Simulation summary

formula  symmetry  method  bulk modulus K [GPa]
MgIn₂S₃  P3̄m1, No. 164  PET-OMat-S (machine-learned potential)  59
TlInF₆  R3̄, No. 148  GGA-PBEsol  18
Mg₅Sn₂  C2/m, No. 12  PET-OMAD-S (machine-learned potential)  43
CrCo5  Cmmm  MACE-MPA-0 (machine-learned potential)  202